Computed values

Formula	Case	Functional	Remark	Result
α-cristobalite SiO2(101) surface with 4.9 single silanol groups per nm²	C atom (in C2H7NSSb; bonded to 3 H and N; one of 2 alike) of the adsorbed product of the step O-Sb(NMe2)2* + H2S → O-Sb(NMe2)(SH)* + HNMe2 (earlier: Sb(NMe2)3 binds at O-H and loses NMe2 as HNMe2), coverage 0.61 per nm²	r2SCAN on r2SCAN+rVV10 geometries	the product may have lower forms	Bader charge of C (ground state) 0.35 e
GaN (gallium nitride)	Fe_{i} center, charge +3, 5 unpaired electrons, no free-carrier scattering, averaged over directions	HSE06 (partly with r2SCAN force constants) + T-matrix and Boltzmann transport	the same calculation in r2SCAN missed its lab check on dopants that give free carriers; the defect's scattering is probably a little low; leaves out scattering by the defect's spin or reorientation	lattice thermal conductivity at 300 K (1e17 defects/cm³) 238 W/(m K); lattice thermal conductivity at 300 K (1e18 defects/cm³) 231 W/(m K); lattice thermal conductivity at 300 K (1e19 defects/cm³) 186 W/(m K); lattice thermal conductivity at 300 K (1e20 defects/cm³) 96.5 W/(m K); lattice thermal conductivity at 300 K (1e21 defects/cm³) 38.8 W/(m K)